First-principles data

β-Mg2SiO4, at a pressure of 20 GPa by EV93 → calculated bandgap 5.9 eV [experimental value: Mg2SiO4 (forsterite, Pnma) at ambient pressure: band gap 8.8 eV (298 K, approximate value)]
GaNiRhLi (space group F-43m, #216) by TM → mean density of states in a window of roughly ±0.2 eV centred on EF 0.352 states/eV per atom, mean Fermi speed 5.824 10⁵ m/s
BeO (space group P42/mnm), -3% uniaxial strain along [100], other dimensions held by GLLB-SC → reciprocal of the direction-averaged inverse hole effective mass 2.363 m0
C16H12N2O8PtS4 (space group P-1), at 8 GPa by HISS+SOC → CBM effective mass 0.95 m0
Cu2GeSe3 (space group Cmc21) by PET-OMat-S (machine-learned potential) → lowest zone-centre optic mode frequency (negative when imaginary) 42.77 cm^-1
LuNaTe2 (space group P63/mmc, #194) by MACE-MPA-0 (machine-learned potential) (remark: without LO-TO splitting) → highest-frequency Γ mode without LO–TO splitting 163 cm^-1
Ge6SnSe8 (space group R-3, #148), [1-100]–[0001] shear strain: +2.4% by HSE → calculated bandgap 0.9 eV
Ti2WTa3C6 (space group P-3m1, #164), +0.5% uniaxial deformation along [11-20] by GGA-PBEsol → cell volume per atom 11 Å³ per atom
Ni2IrPdGe2 (space group P-6m2, #187) by PET-OMat-S (machine-learned potential) → elastic stiffness constant C11 73.32 GPa, elastic stiffness constant C12 395.5 GPa, elastic stiffness constant C13 108.7 GPa, elastic stiffness constant C33 253.8 GPa, elastic stiffness constant C44 12.89 GPa
Hf4Ru5Ga (space group P4/mmm) by MACE-MPA-0 (machine-learned potential) → Hill-averaged shear modulus GH 98.54 GPa, Hill-averaged Young's modulus 254.1 GPa, elastic stiffness constant C11 354.0 GPa, elastic stiffness constant C12 124.2 GPa, elastic stiffness constant C13 115.5 GPa, elastic stiffness constant C33 393.1 GPa
AuCuF6 (space group R-3) by SevenNet-l3i5 (machine-learned potential) → bulk modulus B 24 GPa
WS2 (space group P-6m2, #187) by HSE06+D3 → unit-cell edge length a 3.143 Å, c-axis lattice parameter 19.39 Å, density 7.444 g/cc, average nearest-neighbour interatomic distance 2.391 Å, minimum first-shell distance around W 2.391 Å, longest center-to-vertex distance in the W coordination polyhedron 2.391 Å [experimental value: WS2 (tungstenite, P63/mmc): density 7.75 g/cm³]